Simulation summary

[r²SCAN+rVV10] amorphous SiO2 surface bearing 4.1 OH groups per nm², reaction O-H* + SiH3Cl → O-SiH3* + HCl, supercell area of 1.45 nm² (remark: one patch of a glass that a learned potential made; the reference surface relaxed to a lower form; the slab has a lower form): length of the new Si-O bond in the product = 1.63 angstrom